Computed values

Formula, System, Theory, Remark, Adsorbate Cl–Si bond length [Å], Silicon–silicon bond length in the adsorbate [Å]
"Si2Cl6 on the Si-terminated TiSi2(111) slab (Strukturbericht C54, initial Cl adatom density 8.8 per nm²)", surface cell area 1.36 nm², rev-vdW-DF2, the surface itself rearranges; the layer rearranges into a lower form than its reference; the layer has a lower arrangement that the search missed; the search may have missed a lower arrangement of the layer; may include a further rebuilding of the surface, 2.05, 2.35